SnCo4Ti (F-43m)
functional: DFT (r2SCAN)
magnetisation: 0.89 T
spin polarisation at Fermi level: -97 %

Cr2TeSe2 (Immm)
functional: DFT (r2SCAN)
magnetisation: 0.60 T
spin polarisation at Fermi level: 100 %